At the r²SCAN+rVV10 level, the (010) surface of C8H9CoNO6 [P-1] (ending in N over H, from the bulk band edges) shows an ionisation energy of 5.54 eV.
According to DFT-HSE06, the (011) surface of CsLuCdTe3 [Cmcm] (ending in Cd over Te, from the bulk band edges) has an ionisation energy of 4.91 eV.
According to r²SCAN+rVV10, a (001)-oriented surface of chalcopyrite MgGeSb₂ (outermost layer half a layer of Sb, subsurface MgGe, from the bulk band edges) has an ionisation energy of 4.87 eV.
At the DFT-HSE06 level, the (105) surface of Ba4Sn3O10 [I4/mmm] (ending in half a plane of Ba2O over O, from the bulk band edges) shows an ionisation energy of 5.40 eV.
At the DFT-r2SCAN level, the (010) surface of CsNS2O4F2 [P21/c] (ending in O over O and SO2, from the bulk band edges) shows an ionisation energy of 8.09 eV.
According to DFT-HSE06, a (101̄0)-oriented surface of molybdenum dinitride [P6̄m2, #187] (outermost layer Mo, subsurface 2 N, from the bulk band edges) has an ionisation energy of 4.74 eV.
At the r²SCAN+U level, a (101̄0)-oriented surface of Na₁₄Mn₂O₉ (sodium manganese oxide) [P3̄, #147] (outermost layer Na₂O, subsurface Na₂O and Na₂O, from the bulk band edges) shows an ionisation energy of 2.51 eV.
At the DFT-HSE06 level, a (110)-oriented surface of Ag₂SiS₃ [Cmc2₁, #36] (outermost layer 2 S, subsurface Si, from the bulk band edges) shows an ionisation energy of 6.36 eV.
According to DFT-HSE06, a (001)-oriented surface of ordered Mg₀.₅Hg₀.₂₅Zn₀.₂₅S [I4̄2m, #121] (outermost layer half a layer of HgZn, subsurface 2 S, from the bulk band edges) has an ionisation energy of 6.94 eV.
At the DFT-HSE06 level, a (011)-oriented surface of antimony(III,V) oxide [Pnna, #52] (outermost layer 0.5 O (out of 2 O), subsurface half a layer of Sb, 1.5 O (out of 2 O) and Sb, from the bulk band edges) shows an ionisation energy of 8.34 eV.
At the r²SCAN+rVV10 level, a (010)-oriented surface of Sr₃Ge₂As₄ [P2₁/c, #14] (outermost layer Sr₂As, subsurface As, from the bulk band edges) shows an ionisation energy of 4.13 eV.
According to DFT-r2SCAN, a (210)-oriented surface of LiCaSb (lithium calcium antimonide) [Pnma, #62] (outermost layer Sb, subsurface Ca, from the bulk band edges) has an ionisation energy of 4.01 eV.